H-passivated Ge(111) (one H per top Ge atom) in which 2.4 H/nm² have been swapped for Cl, removal of one surface atom as GeCl(g), lateral cell area of 1.25 nm²; RPBE//r²SCAN+rVV10 (remark: not checked against measurements; an upper bound); removal energy (at the easiest site found, with any ligands taken from the surface): 3.46 eV